r2SCAN run on HfTa5Mn4 in P4/mmm finished: interband contribution to ε2 at 3 eV = 27, interband contribution to ε2 at 5 eV = 15